DFT results

| crystal | symmetry | case | method | remark | CBM effective mass [m₀] | experimental value |
|---|---|---|---|---|---|---|
| CdZn3SSe3 | R3m | +2% uniaxial strain along [1-100] | revTPSS | - | 0.11 | - |
| tetragonal CsAgF₂ | P4/mmm | - | LDA | - | 0.43 | - |
| monoclinic Mo₄S₃Se₄Te | Cm | -1.6% uniaxial strain along [010] | PBE+D3(BJ) | doubtful | 0.57 | - |
| trigonal Ga₆PAs₅ | P3m1 | on the lattice of Al6PAs5 | PBEsol | - | 0.03 | - |
| Ba2Hf2N3H3 | P-4m2 | - | PBE | - | 0.39 | - |
| trigonal HgMg₃S₄ | P3m1 | - | PBE | - | 0.20 | - |
| monoclinic Cd₄TeSeS₂ | Cm | - | PW91 | - | 0.07 | - |
| orthorhombic InGa₂PAs₂ | Imm2 | -3% biaxial strain in the (001) plane | PBEsol | - | 0.04 | - |
| Zr2PtNiSn2 | R3m | -1.5% uniaxial strain along [1-100] | r²SCAN | doubtful | 0.92 | - |
| Cs2LiSbI6 | Fm-3m | +1.5% biaxial strain in the (001) plane | r²SCAN | - | 0.37 | - |
| TiO2 | P3221 | +2.4% biaxial strain in the (11-20) plane | PBEsol+U | doubtful | 1.28 | unstrained TiO2 (anatase, I41/amd): electron mass = 1 m_e (approximate) |
| monoclinic KH₂PO₃S | Cm | +1% biaxial strain in the (100) plane | PBEsol | - | 0.45 | - |
| Ba2ZrTiO6 | Fm-3m | -1.5% uniaxial strain along [111] | PBE | doubtful: the result may have an error that comes from the set-up or the analysis | 0.62 | - |
| anti-K2NiF4-type Sr₄P₂O | - | - | LDA | - | 0.28 | - |
| orthorhombic MgZnSnSe₄ | Aem2 | - | PBEsol | - | 0.16 | - |
| Cs4PtPdC4 | P-3m1 | - | mBJ | - | 0.40 | - |
| tetragonal SnSiO₄ | I4̄ | on the lattice of GeSiO4 | PW91 | - | 0.55 | - |
| orthorhombic BaSrZr₂O₆ | Pmm2 | +1.5% biaxial strain in the (001) plane | LAK | - | 0.55 | - |
| BeY2P2S | P-6m2 | - | r²SCAN | - | 0.60 | - |
| tetragonal NaAlTe₂ | I4/mcm | -1% biaxial strain in the (001) plane | PBEsol | - | 0.28 | - |
| monoclinic Cs₂PbSe₃ | C2/m | at 6 GPa | GLLB-SC | - | 0.51 | - |
| monoclinic AlScSi₂O₇ | C2 | - | PBE | - | 1.81 | - |
| w-BN | P6₃mc | +2.4% uniaxial strain along [1-100], other dimensions held | GFN1-xTB (tight binding) | - | 1.05 | - |
| trigonal YScAlN₃ | P3m1 | - | PBE | - | 0.29 | - |
| trigonal W₄Se₅Te₃ | P3m1 | -2.25% uniaxial strain along [1-100] | PBE | doubtful: the gap is so narrow that the bands may be inverted | 0.57 | - |
| rhombohedral GeSc₂S₂Te₂ | R3m | - | rVV10 | - | 0.53 | - |
| orthorhombic BaPbHf₂O₆ | Pmm2 | - | PBEsol | - | 0.94 | - |
| rhombohedral YSc₃O₆ | R3 | +2.4% uniaxial strain along [0001] | PBE | - | 1.57 | - |
| CsI | Fm-3m | +3% biaxial strain in the (001) plane | PBE+D3(BJ)+SOC | - | 0.34 | unstrained CsI (CsCl type, Pm-3m): electron mass = 0.96 m_e (polaron mass) |
| monoclinic Sc₅InAlN₇ | Cm | -0.8% biaxial strain in the (001) plane | PBEsol | - | 0.41 | - |
| InGa2AlO6 | R3 | -1.5% uniaxial strain along [1-100] | PBEsol | - | 0.25 | - |
| Sn₂SSe₃ | - | isolated sheet | PBEsol | doubtful | 0.32 | - |